C6H7O3F [P1, no. 1] by r²SCAN+rVV10 shifted to the HSE06 gap => onset of direct absorption at 1 per μm 7.24 eV, theoretical onset above band gap 0.47 eV, onset of direct absorption at 10 per μm 8.65 eV, direct absorption at 589 nm 0.00 per μm, efficiency of an ideal solar cell 0.5 μm thick by direct absorption 0.0 %
Ca4MgAl2Si3O14 [P1] by r²SCAN shifted to the HSE06 gap => onset of direct absorption at 1 per μm 6.54 eV, theoretical onset above band gap 0.51 eV, onset of direct absorption at 10 per μm 7.43 eV, direct absorption at 589 nm 0.00 per μm, efficiency of an ideal solar cell 0.5 μm thick by direct absorption 0.0 %
Gd4Si2O7Se3 [I41/amd] by r²SCAN shifted to the HSE06 gap => onset of direct absorption at 1 per μm 3.21 eV, theoretical onset above band gap 0.15 eV, onset of direct absorption at 10 per μm 3.86 eV, direct absorption at 589 nm 0.00 per μm, efficiency of an ideal solar cell 0.5 μm thick by direct absorption 2.7 %
K3NaFeCl6 [C2/m] by r²SCAN+U+rVV10 shifted to the HSE06 gap => onset of direct absorption at 1 per μm 5.27 eV, theoretical onset above band gap 1.39 eV, onset of direct absorption at 10 per μm 5.32 eV, direct absorption at 589 nm 0.00 per μm, efficiency of an ideal solar cell 0.5 μm thick by direct absorption 0.0 %
Cs3Br2F [Cmcm, no. 63] by r²SCAN+rVV10 shifted to the HSE06 gap => onset of direct absorption at 1 per μm 5.49 eV, theoretical onset above band gap 0.42 eV, onset of direct absorption at 10 per μm 6.55 eV, direct absorption at 589 nm 0.00 per μm, efficiency of an ideal solar cell 0.5 μm thick by direct absorption 0.0 %
K2Pb3(CO3)3F2 [P63/mmc, no. 194] by r²SCAN+rVV10 shifted to the HSE06 gap => onset of direct absorption at 1 per μm 5.22 eV, theoretical onset above band gap 0.59 eV, onset of direct absorption at 10 per μm 5.32 eV, direct absorption at 589 nm 0.00 per μm, efficiency of an ideal solar cell 0.5 μm thick by direct absorption 0.0 %
AgCuGaF6 [C2/c] by r²SCAN shifted to the HSE06 gap => onset of direct absorption at 1 per μm 3.41 eV, theoretical onset above band gap 0.06 eV, onset of direct absorption at 10 per μm 3.42 eV, direct absorption at 589 nm 0.00 per μm, efficiency of an ideal solar cell 0.5 μm thick by direct absorption 1.5 %
NaNdTiO4 [P4/nmm, no. 129] by r²SCAN shifted to the HSE06 gap (remark: 4f levels left out) => onset of direct absorption at 1 per μm 4.55 eV, theoretical onset above band gap 0.26 eV, onset of direct absorption at 10 per μm 5.66 eV, direct absorption at 589 nm 0.00 per μm, efficiency of an ideal solar cell 0.5 μm thick by direct absorption 0.0 %